DFT results

According to r2SCAN, a sheet of HfZrV2S8 (space group C2/m) (1 layer) has a magnetization M of 0.2 Bohr magnetons per atom.
At the HSE06 level, Hf2Mn3Ge (space group P63/mmc) shows a magnetization M of 1.3 Bohr magnetons per atom.
At the r2SCAN level, the (11-20) surface of NaNiO6I (space group P312) (9.9 Å film) shows a magnetization M of 0.1 Bohr magnetons per atom.
At the HSE06 level, WVO4 (space group Pbcn) (remark: not the ground state) shows a magnetization M of 0.5 Bohr magnetons per atom.
According to rVV10, FeCoNi2Pt4 (space group I4/mmm) has a magnetization M of 1.0 Bohr magnetons per atom.
According to HSE03, the (0001) surface of TaCo3 (space group P63/mmc) (10.3 Å film) has a magnetization M of 0.7 Bohr magnetons per atom.
At the HSE06+D3(BJ) level, HgMnF6 (space group C2/m) shows a magnetization M of 0.4 Bohr magnetons per atom.
At the r2SCAN+rVV10 level, the (100) surface of VBiO3 (space group Pnma) (8.4 Å film) shows a magnetization M of 0.4 Bohr magnetons per atom.
According to r2SCAN+D3(BJ), NpSe3 (space group P21/m) has a magnetization M of 0.8 Bohr magnetons per atom.
According to PBEsol, TiAlIr2Co8 (space group P-4m2) has a magnetization M of 1.0 Bohr magnetons per atom.
At the PBEsol level, the (100) surface of Cr2As (space group P4/nmm) (10.5 Å film) (remark: doubtful) shows a magnetization M of 0.5 Bohr magnetons per atom.
At the vdW-DF-cx level, the (110) surface of CoTi2Se4 (space group C2/m) (10.0 Å film) shows a magnetization M of 0.1 Bohr magnetons per atom.
At the optB86b-vdW level, Ag2FeCuAs2O8 (space group P-4) shows a magnetization M of 0.3 Bohr magnetons per atom.
According to PBEsol+SOC, the (11-20) surface of LaFe2Si (space group R-3m) (4.0 Å film) has a magnetization M of 1.0 Bohr magnetons per atom.
At the HSE06 level, a (101) thin film of EuAgSeF (about 11 Å thick) shows a magnetization M of 1.8 Bohr magnetons per atom.
At the HSE06 level, CuAgSn2Zn2Mn2Se8 (space group C2) shows a magnetization M of 0.5 Bohr magnetons per atom.